Simulation summary

| formula | space group | system | functional | remark | result |
|---|---|---|---|---|---|
| Mg2(BO3)F | Pnma | holes | HSE06 + spin-orbit coupling | The holes are so heavy that they may hop rather than move in bands, which the calculation assumes | Seebeck coefficient S at room temperature and doping concentration 1e+18 cm⁻³ 824 μV/K; Seebeck coefficient S at room temperature and doping concentration 1e+19 cm⁻³ 626 μV/K; Seebeck coefficient S at room temperature and doping concentration 1e+20 cm⁻³ 427 μV/K; Seebeck coefficient S at room temperature and doping concentration 1e+21 cm⁻³ 227 μV/K |
| ordered Cd0.75Zn0.25O | Cmmm | negative charge carriers (e⁻) | HSE06 + spin-orbit coupling | - | Seebeck coefficient S at room temperature and doping concentration 1e+18 cm⁻³ -278 μV/K; Seebeck coefficient S at room temperature and doping concentration 1e+19 cm⁻³ -109 μV/K; Seebeck coefficient S at room temperature and doping concentration 1e+20 cm⁻³ -28 μV/K |
| BaAlBO3F2 | P-62c | negative charge carriers (e⁻) | HSE06 + spin-orbit coupling | - | Seebeck coefficient S at room temperature and doping concentration 1e+18 cm⁻³ -392 μV/K; Seebeck coefficient S at room temperature and doping concentration 1e+19 cm⁻³ -202 μV/K; Seebeck coefficient S at room temperature and doping concentration 1e+20 cm⁻³ -60 μV/K |
| CoAs2 | Pnnm | negative charge carriers (e⁻) | HSE06 + spin-orbit coupling | - | Seebeck coefficient S at room temperature and doping concentration 1e+18 cm⁻³ -2 μV/K; Seebeck coefficient S at room temperature and doping concentration 1e+19 cm⁻³ -2 μV/K; Seebeck coefficient S at room temperature and doping concentration 1e+20 cm⁻³ -2 μV/K; Seebeck coefficient S at room temperature and doping concentration 1e+21 cm⁻³ -3 μV/K |